{"formula": "rhombohedral Si2CGe", "sg": "R3m, #160", "case": "P-on-Ge substitution (PGe), sublattice concentration 1/7", "xc": "DFT (PBE)", "lattice constant a [Å]": 3.442, "lattice constant c [Å]": 17.76, "mean distance from the doped site to its 4 nearest neighbours [Å]": 2.254, "change in volume per atom [%]": -0.539}
{"formula": "trigonal tin platinum sulfide SnPt3S8", "sg": "P-3m1, #164", "case": "ultrathin sheet, 2 layers thick", "xc": "PBE+D3(BJ)", "hole mass (harmonic mean over directions) [m_e]": 0.808}
{"formula": "monoclinic La3Cs3Si2I4", "sg": "Cc, #9", "case": "Ba-on-La substitution (BaLa) (site 1 of 3), sublattice concentration 1/6", "xc": "DFT (PBE)", "substitution energy [eV]": -0.05}
{"formula": "In2SbBi", "case": "Si-on-Bi substitution (SiBi) (site 2 of 3) in a sheet, sublattice concentration 1/6", "xc": "DFT (PBEsol)", "remark": "doubtful", "work function [eV]": 4.73}